Task: estimate the r2SCAN result for MgGa9Al2 (#191).
Answer: mean Bader effective charge QB of Mg 1.44 e, mean Bader effective charge QB of Ga -0.32 e and mean Bader effective charge QB of Al 0.74 e

Task: estimate the r2SCAN result for Pd6PtGe (#65).
Answer: mean Bader effective charge QB of Pd -0.05 e, mean Bader effective charge QB of Pt -0.26 e and mean Bader effective charge QB of Ge 0.55 e